Compound & Symmetry & Theory & Remark & Formation energy [eV/atom] \\
\hline
PtAg8 & I4/mmm & LDA & doubtful: it includes the strain energy of another functional's geometry & 0.03 \\
Sn4S4Te3Se & Pm & HSE06+D3(BJ) & doubtful: it includes the strain energy of another functional's geometry & -0.35 \\